Compound & Symmetry & System & Functional & Remark & Result \\
\hline
gas-phase formation of SiH2ClSiCl3 and HCl from SiH2Cl2 and SiHCl3 by silylation & - & - & transition-state theory with Eckart tunneling on r²SCAN-D4//ωB97X-D3(BJ) & not checked against measurements & log10 of the bimolecular rate constant in cm³/(molecule·s) at 100 °C (high-pressure limit) -47.2; log10 of the bimolecular rate constant in cm³/(molecule·s) at 200 °C (high-pressure limit) -40.3; log10 of the bimolecular rate constant in cm³/(molecule·s) at 300 °C (high-pressure limit) -35.7; log10 of the bimolecular rate constant in cm³/(molecule·s) at 400 °C (high-pressure limit) -32.5 \\
lead zirconium titanium oxide (Pb2ZrTiO6) & R3m & hafnium at the titanium position & DFT-HSE06 & - & sole stable charge state 0.00 e \\
a free-standing (101) film of 8 cation layers cut from polar orthorhombic (Pca21) HfO2 & - & polar axis c, with 1 × (OH⁻ added on the positive face and H⁺ added on the negative face) per 36 Å² cell & one-shot HSE06 on r²SCAN+rVV10 orbitals and geometries & not checked against measurements; sensitive to the arrangement of H; the k-mesh can miss a band edge & electron affinity of the P+ face measured from the bulk E_C 0.96 eV; χ (bulk CBM, P⁻ surface) 0.76 eV \\
wurtzite BeO & P63mc & vacancy of Be, charge -2, atom: O with 3 Be at 1.54 to 1.55 Å, 1.8 Å from the defect & r²SCAN ΔSCF & such values missed their lab check & ΔBE(O 1s) vs. defect-free bulk -2.77 eV; initial-state contribution to the O 1s core-level shift relative to the perfect crystal -2.88 eV; final-state contribution to the O 1s core-level shift relative to the perfect crystal 0.11 eV \\
Ta(NMe2)5 adsorbed on chlorinated rutile TiO2(110), with 2.6 terminal Cl and 2.6 bridging Cl per nm² & - & molecular adsorption, coverage 0.87 nm⁻² & r²SCAN+rVV10 & not checked against measurements; the gap nearly closes, so it's sensitive to the cell and method; depends on the slab's thickness & E_slab+ads − E_slab − E_ads,free -1.41 eV \\
alpha-GaN & - & interstitial calcium (Ca_i) diffusion, path: the lowest for long-range travel within one plane, charge +2 & DFT-r2SCAN & not checked against measurements & migration energy barrier 1.29 eV; migration volume ΔV_m = ∂E_m/∂P 1.7 Å³; rate of change of the diffusion barrier with equibiaxial tensile strain in the (001) plane 225 meV/%; (∂E_m/∂ε)_min over orientations, uniaxial stress along [100], tension positive 75 meV/%; highest change in migration barrier per unit tensile strain over all orientations, uniaxial stress along [100] 77 meV/% \\
dissociative ionization of gas-phase AlF3(CO) by electron impact to give AlF2(CO)⁺ + F + 2e⁻ & - & - & B2GP-PLYP-D3(BJ)//ωB97X-D3(BJ) & not checked against measurements & 0 K thermochemical threshold energy 14.20 eV \\
TiN(111), with a full layer of O in the places of the next N, and H on one O in three & - & Cl atom (in Cl3Hf; bonded to Hf; one of 3 alike) of the adsorbed product of the step O-H* + HfCl4 → O-HfCl3* + HCl, coverage 1.08 per nm² & r²SCAN on r²SCAN+rVV10 geometries & an idealized termination; the product may have lower forms & initial-state Bader charge of Cl (no core hole) -0.61 e; Bader charge on Cl in the core-hole state, including the charge of the hole 0.06 e; Bader electrons gained by the adsorbate upon core-hole creation (overestimates the charge transfer) 0.42; max–min spread in initial-state Cl 2p3/2 chemical shifts among like atoms 0.23 eV \\